Relaxed structures from a DFT study of the aqueous cleavage of the Si-C bond of SiF3-CH3 (a cluster model of a low-k organosilicate) by water; 3 further explicit waters

They can include metastable forms and fragments. Learned potentials proposed many of the starting structures.

The products' complex (1 C, 3 F, 11 H, 4 O and 1 Si atoms, singlet), relaxed in B3LYP-D4 in a continuum of water:
20
pbc="F F F"
F -1.591 -0.778 2.604
Si -0.889 -0.226 1.195
F -0.769 1.283 1.778
F 0.42 -1.164 1.395
C 2.591 2.166 1.423
O 0.471 -1.106 -2.255
O -0.116 0.459 -0.355
O -2.126 -0.736 0.226
O -2.085 -1.948 -2.301
H 2.214 2.377 2.435
H 2.521 1.086 1.227
H 3.64 2.486 1.344
H 0.16 -0.195 -1.119
H -0.419 -1.519 -2.412
H 0.626 1.073 -0.217
H 1.984 2.716 0.687
H -2.838 -1.195 0.699
H -2.209 -1.484 -1.443
H -2.64 -1.466 -2.933
H 1.054 -1.831 -1.978
